Simulation summary

Si3N4(0001) (β phase, bare surface), etch step CF4(g) → CF2 (on 1 N) + 2 F (each on 1 Si), with the surface's Si-N formed (CF4 breaking its C-F bond), 1.50 nm² cell / RPBE//r²SCAN+rVV10 (remark: not checked against measurements; the surface is metastable, as it has a lower form) / adsorption energy before reaction (negative if bound): 0.32 eV / reaction energy (from the separated reactants to the product): -3.72 eV
hydroxylated MgO(111) at a bridging OH density of 13.1 nm⁻², reaction O-Mg(C5H5)* + O3 → O-Mg(C5H5O3)* (oxidant's insertion; following O-H* + MgCp2 → O-Mg(C5H5)* + CpH; the grafted Mg is bonded to one O and two OH of the surface), 0.91 nm² cell / HSE06-D3(BJ)//r²SCAN+rVV10 (remark: not checked against measurements; an electron probably moves on adsorption; its electronic state is in doubt; the surface has already gained unpaired spins) / adsorption energy before reaction (negative if bound): -0.24 eV
α-cristobalite SiO2(101) with 4.9 F per nm², ligand transfer F* + PCl3 → Cl* + PFCl2, which hands Cl to a top Si atom (originally bonded to 3 O and 1 F), 1.63 nm² cell / ωB97M-V//r²SCAN+rVV10 with a CCSD(T) cluster correction (remark: not checked against measurements) / adsorption energy before reaction (negative if bound): -0.35 eV / reaction energy (from the separated reactants to the separated products): 0.25 eV / reaction energy (from the separated reactants to the adsorbed products, before desorption): 0.02 eV / desorption energy of the gaseous product: 0.23 eV
Ge(111), with one H on each top Ge atom, etch step (*Ge)Si(OH)3 + HF(g) → *GeH + SiF(OH)3(g) (HF breaking the last Si-Ge back bond), 1.25 nm² cell / rev-vdW-DF2//r²SCAN+rVV10 (remark: not checked against measurements) / adsorption energy before reaction (negative if bound): -0.50 eV / reaction energy (from the separated reactants to the separated products): -0.97 eV / reaction energy (from the separated reactants to the adsorbed products, before desorption): -1.19 eV / desorption energy of the gaseous product: 0.23 eV
hydroxylated monoclinic HfO2(-111), with 2.3 terminal OH and 2.3 bridging OH per nm², reaction O-TaCl4* + H2O → O-TaCl3(OH)* + HCl (co-reactant's ligand exchange; following O-H* + TaCl5 → O-TaCl4* + HCl; the grafted Ta is bonded to two O of the surface), 1.31 nm² cell / rev-vdW-DF2//r²SCAN+rVV10 (remark: not checked against measurements; includes a rearrangement of the surface; the reference surface relaxed to a lower form; the surface rearranged as it relaxed) / adsorption energy before reaction (negative if bound): -1.33 eV
fluorinated wurtzite ZnO(10-10), with 11.9 F per nm², etch step *ZnF + HF(g) → *ZnF-F + H (on 1 O), where F is shared with Zn and Zn (HF splitting its H-F bond), at a site with one Zn that starts bonded to O at 1.88, O at 1.93, O at 1.99 and F at 2.05 Å, 1.34 nm² cell / r²SCAN+rVV10 (remark: not checked against measurements; the surface is metastable, as it has a lower form) / adsorption energy before reaction (negative if bound): -0.58 eV / reaction energy (from the separated reactants to the product): -1.14 eV
H-terminated diamond(100)-(2×1), one H per dimer atom, etch step (*C)2(*CH)CH + HCl(g) → (*C)2(*CH)CCl + H2(g) (HCl replacing H), 1.01 nm² cell / r²SCAN+rVV10 (remark: not checked against measurements) / adsorption energy before reaction (negative if bound): -0.15 eV / reaction energy (from the separated reactants to the separated products): 0.57 eV / reaction energy (from the separated reactants to the adsorbed products, before desorption): 0.53 eV / desorption energy of the gaseous product: 0.05 eV
a-Si2N2O with coverages of 1.7 nm⁻² for NH2, 3.4 nm⁻² for OH and 3.4 nm⁻² for NH, etch step (*NH)2(*O)Si(OH) + H2O(g) → (*NH)2Si(OH)2 + *OH (H2O breaking the Si-O back bond), at the Si that starts bonded to O at 1.62, O at 1.66, N at 1.70 and N at 1.73 Å, whose 1.66 Å bond breaks, 1.18 nm² cell / RPBE//r²SCAN+rVV10 (remark: not checked against measurements; one patch of a glass that a learned potential made; one site of one small amorphous model; the surface is metastable, as it has a lower form) / adsorption energy before reaction (negative if bound): -0.28 eV
bare monoclinic ZrO2(001), etch step CH2F2(g) → CH2F (on 1 O and 1 Zr) + F (on 2 Zr), with the surface's Zr-O parted (CH2F2 breaking its C-F bond), 1.07 nm² cell / rev-vdW-DF2//r²SCAN+rVV10 (remark: not checked against measurements; the surface is metastable, as it has a lower form) / adsorption energy before reaction (negative if bound): -0.59 eV / reaction energy (from the separated reactants to the product): -3.02 eV
(OH + H)/Si(100)-(2×1) at one pair per dimer with all OH along the same edge of the row, reaction O-H* + Ta(NMe2)5 → O-Ta(NMe2)4* + HNMe2 (first ligand exchange), 1.18 nm² cell / HSE06-D3(BJ)//r²SCAN+rVV10 (remark: not checked against measurements) / adsorption energy before reaction (negative if bound): -0.93 eV / reaction energy (from the separated reactants to the separated products): -1.47 eV / reaction energy (from the separated reactants to the separated products, at the best site found): -1.80 eV / reaction energy (from the separated reactants to the adsorbed products, before desorption): -2.33 eV / desorption energy of the gaseous product: 0.85 eV
hydroxylated Al2O3(0001) of the α phase, with 15.3 bridging OH groups per nm², reaction O-H* + SiMeCl3 → O-SiMeCl2* + HCl (first ligand exchange), 1.37 nm² cell / HSE06-D3(BJ)//r²SCAN+rVV10 (remark: not checked against measurements) / adsorption energy before reaction (negative if bound): -0.63 eV / reaction energy (from the separated reactants to the separated products): -0.46 eV / reaction energy (from the separated reactants to the separated products, at the best site found): -0.55 eV
Si0.5Ge0.5(100)-2×1 with one Cl saturating the dangling bond of each dimer atom, etch step Cl2(g) → Cl (held as an anion, near the surface but with no covalent bond to it) + Cl (on the site's neighbour Ge and the site's own Si), with the surface's Ge-Si (the named bond) parted (the first reaction of Cl2 near the Si-Ge dimer bond of (*Ge)2(*GeCl)SiCl), near the site: one Ge that starts bonded to Cl at 2.16, Si at 2.40, Si at 2.41 and Si at 2.46 Å, 1.22 nm² cell / HSE06-D3(BJ)//r²SCAN+rVV10 with a ωB97M-V cluster correction (remark: not checked against measurements; one random arrangement of the alloy) / adsorption energy before reaction (negative if bound): -0.17 eV / reaction energy (from the separated reactants to the product): 0.26 eV
5-fold site on the ScF3(100) surface, ligand transfer F* + SnCl4 → Cl* + SnFCl3, which hands Cl to a top Sc atom (originally bonded to 5 F), 1.62 nm² cell / rev-vdW-DF2//r²SCAN+rVV10 (remark: not checked against measurements) / adsorption energy before reaction (negative if bound): -1.17 eV / reaction energy (from the separated reactants to the separated products): 0.46 eV
HfF4(100), ligand transfer F* + Ti(NMe2)4 → NMe2* + TiF(NMe2)3, which hands NMe2 to a top Hf atom (originally bonded to 6 F), 1.52 nm² cell / RPBE//r²SCAN+rVV10 (remark: not checked against measurements) / adsorption energy before reaction (negative if bound): 0.49 eV / reaction energy (from the separated reactants to the separated products): -0.27 eV / reaction energy (from the separated reactants to the adsorbed products, before desorption): 0.36 eV / desorption energy of the gaseous product: -0.63 eV
hydroxylated bixbyite In2O3(111), with 3.4 bridging OH per nm², reaction O-SnI3* + H2O → O-SnI2(OH)* + HI (co-reactant's ligand exchange; following O-H* + SnI4 → O-SnI3* + HI; the grafted Sn is bonded to one O and one OH of the surface), 1.78 nm² cell / r²SCAN+rVV10 (remark: not checked against measurements) / adsorption energy before reaction (negative if bound): -1.11 eV / reaction energy (from the separated reactants to the separated products): 0.75 eV / reaction energy (from the separated reactants to the adsorbed products, before desorption): 0.27 eV / desorption energy of the gaseous product: 0.48 eV